trigonal Nb2N (niobium subnitride) (space group P-31m), Ti solute, element-rich limits at μ_i = μ_i(pure element) or where a vacancy formation energy reaches zero, other compounds neglected
functional: optB86b-vdW on r²SCAN geometries
remark: the same calculation in r2SCAN missed its lab check
activation energy for Nb-vacancy-mediated diffusion at equilibrium under Nb-rich conditions, referenced to the most stable site: 6.17 eV
activation energy for Nb-vacancy-mediated diffusion at equilibrium under N-rich conditions, referenced to the most stable site: 4.59 eV